First-principles data

formula, symmetry, theory, remark, energy of formation [eV per atom]
AgHTe, P21/m, r²SCAN, -, 0.1
WMoRu4Rh2, Amm2, HSE, doubtful: it includes the strain energy of another functional's geometry, -0.2
Mg2CdSn2Te5, R3m, r²SCAN, -, -0.5
Na2BaSnBr6, R3, MACE-MPA-0 (machine-learned potential), -, -1.7
V3RuN, Pm-3m, GGA-PBEsol, -, -0.6
TaNi6Ga, P4/mmm, GGA-PBEsol, -, -0.4
MgYScCo2, I-4m2, AM05, doubtful: it includes the strain energy of another functional's geometry, 0.0
Sc3Tl2InTe6, C2/m, GGA-PBEsol, -, -0.9
YInSSe, R3m, SevenNet-0 (machine-learned potential), -, -1.4
K3Nb2BiO9, P-3m1, optB88-vdW, -, -2.4
Sr2Ca2Pb2P2BiSb, Cm, HSE, -, -0.7
HfTi5In2, Cmmm, HSE, -, -0.1